When crystalline InGaZnO4 (R3m) at a substitutional P doping level of 1.4×10²¹/cm³ (Zn-site fraction 11.1%) (Ga/Zn layer-ordered crystal, periodic neutral dopants on Cs sites, pristine r2SCAN cell, no SOC) is calculated with HSE06 on r²SCAN geometries (remark: not checked against measurements; the host is distorted throughout the cell; another form is close in energy, and other methods may prefer it; the valence band edge is ill-defined), the ΔE on doping of the lowest split VBM level is -0.357 eV, the VBM spectral weight (lowest split component) is 8 %, the change in energy with doping of the next-to-lowest level arising from valence band edge splitting is -0.207 eV, the spectral weight of the second-lowest sublevel of the split valence band edge is 17 %, the shift on doping of the third-lowest level of the split valence band edge is 0.072 eV and the spectral weight of the third-lowest VBM-derived level is 18 %.

When ZnO (P63mc) with H on 1.39% of the O sites (5.9×10²⁰ cm⁻³) (periodic array of neutral dopants, at the undoped r2SCAN lattice, no spin-orbit coupling) is calculated with LAK on r²SCAN geometries (remark: not checked against measurements), the ΔE on doping of the lowest split VBM level is -0.277 eV, the VBM spectral weight (lowest split component) is 11 %, the change in energy with doping of the next-to-lowest level arising from valence band edge splitting is 0.009 eV and the spectral weight of the second-lowest sublevel of the split valence band edge is 83 %.

When GaAs (F-43m) with Hg on 6.25% of the Ga sites (1.4×10²¹ cm⁻³) (periodic array of neutral dopants, at the undoped r2SCAN lattice, no spin-orbit coupling) is calculated with r2SCAN (remark: not checked against measurements), the ΔE on doping of the lowest split VBM level is -0.787 eV, the VBM spectral weight (lowest split component) is 10 %, the change in energy with doping of the next-to-lowest level arising from valence band edge splitting is 0.228 eV and the spectral weight of the second-lowest sublevel of the split valence band edge is 87 %.

When MgZnO2 in space group Pmc2₁ doped to 2.6×10²¹ cm⁻³ with Ge on the Mg sublattice (12.5% of sites) (neutral dopants arranged periodically in an ordered alloy, fixed undoped r2SCAN cell, without spin-orbit interaction) is calculated with TASK on r²SCAN geometries (remark: not checked against measurements; the host is distorted throughout the cell; the valence band edge is ill-defined), the ΔE on doping of the lowest split VBM level is -0.267 eV, the VBM spectral weight (lowest split component) is 49 %, the change in energy with doping of the next-to-lowest level arising from valence band edge splitting is 0.234 eV and the spectral weight of the second-lowest sublevel of the split valence band edge is 31 %.

We ran HSE06 on r²SCAN geometries on zinc-blende SiC (3C, F-43m) with 6.25% Ti substitution on the C sublattice (3.0×10²¹ dopants/cm³) (neutral impurities periodically arranged on sites of 3m symmetry, undoped crystal's r2SCAN cell dimensions, no spin-orbit interaction) (remark: not checked against measurements; the valence band edge is ill-defined) and found that its ΔE on doping of the lowest split VBM level is -0.531 eV, its VBM spectral weight (lowest split component) is 38 %, its change in energy with doping of the next-to-lowest level arising from valence band edge splitting is -0.477 eV, its spectral weight of the second-lowest sublevel of the split valence band edge is 22 %, its shift on doping of the third-lowest level of the split valence band edge is 1.211 eV and its spectral weight of the third-lowest VBM-derived level is 24 %.

When substitutional Ge_(1−x)Ti_x (Fd-3m, x = 3.12%, [Ti] = 1.4×10²¹ cm⁻³) (periodic arrangement of neutral dopant atoms, undoped bulk r2SCAN cell dimensions, without spin-orbit coupling, E_CBM evaluated at L) is calculated with LAK on r²SCAN geometries (remark: not checked against measurements), the ΔE on doping of the lowest split VBM level is -0.277 eV, the VBM spectral weight (lowest split component) is 79 %, the change in energy with doping of the next-to-lowest level arising from valence band edge splitting is 1.953 eV and the spectral weight of the second-lowest sublevel of the split valence band edge is 12 %.

When Mo-site-doped 2H-MoTe2 (P63/mmc) with an atomic ratio Ti/(Mo + Ti) of 4.17% (5.4×10²⁰ cm⁻³) (bulk layered crystal, periodic neutral dopants, undoped r2SCAN+rVV10 lattice, site symmetry mm2, no SOC) is calculated with LAK on r²SCAN+rVV10 geometries (remark: not checked against measurements; another form is close in energy, and other methods may prefer it), the ΔE on doping, lowest split VBM level (minority spin) is -0.292 eV, the share of the valence-band-edge spectral weight in its lowest-energy split component (minority spin) is 19 %, the shift due to doping of the second-lowest minority-spin level arising from the splitting of the valence band maximum (VBM) is -0.147 eV, the spectral weight of the next-to-lowest minority-spin level formed by the splitting of the top of the valence band is 8 %, the doping-induced shift of the third-lowest level in the VB-edge splitting, minority-spin channel is 0.041 eV and the spectral weight, third-lowest split VBM level, minority spin is 27 %.

When BN in the cubic F-43m structure with 3.12% of the N atoms replaced by C (2.7×10²¹ cm⁻³) (neutral impurities periodically arranged on sites of -43m symmetry, undoped crystal's r2SCAN cell dimensions, no spin-orbit interaction) is calculated with TASK on r²SCAN geometries (remark: not checked against measurements; another form is close in energy, and other methods may prefer it), the ΔE on doping of the lowest split VBM level is -1.020 eV, the VBM spectral weight (lowest split component) is 15 %, the change in energy with doping of the next-to-lowest level arising from valence band edge splitting is 0.380 eV and the spectral weight of the second-lowest sublevel of the split valence band edge is 84 %.

When Zn2SnO4 (P4122) with Ta on 6.25% of the Zn sites (1.5×10²¹ cm⁻³) (periodic array of neutral dopants, site beside 6 O, at the undoped r2SCAN lattice, site symmetry 1, no spin-orbit coupling) is calculated with r2SCAN (remark: not checked against measurements; its carriers are neither clearly free nor bound), the energy shift on doping of the lowest component of the split valence band maximum in the majority-spin channel is -0.370 eV, the spectral weight of the lowest majority-spin VBM-derived level is 9 %, the majority-spin VB edge shift (doped − undoped), second-lowest split level is -0.117 eV, the majority-spin spectral weight carried by the second-lowest level arising from the splitting of the valence band maximum (VBM) is 16 %, the shift on doping of the third-lowest level into which the valence band edge splits, majority spin is -0.068 eV and the majority-spin weight of the third-lowest level split from the VBM is 14 %.

When Cl-doped anatase TiO2 (I41/amd) with 3.12% of the O sites substituted (1.8×10²¹ cm⁻³) (neutral dopants repeated periodically, r2SCAN lattice constants of the undoped host, site symmetry m (Cs), SOC neglected) is calculated with r2SCAN (remark: not checked against measurements), the ΔE on doping of the lowest split VBM level is -0.138 eV, the VBM spectral weight (lowest split component) is 33 %, the change in energy with doping of the next-to-lowest level arising from valence band edge splitting is -0.033 eV and the spectral weight of the second-lowest sublevel of the split valence band edge is 41 %.

We ran r2SCAN on BAs (F-43m) with Mg on 6.25% of the B sites (2.3×10²¹ cm⁻³) (periodic array of neutral dopants, at the undoped r2SCAN lattice, no spin-orbit coupling) (remark: not checked against measurements) and found that its ΔE on doping of the lowest split VBM level is -1.206 eV, its VBM spectral weight (lowest split component) is 18 %, its change in energy with doping of the next-to-lowest level arising from valence band edge splitting is 0.398 eV and its spectral weight of the second-lowest sublevel of the split valence band edge is 77 %.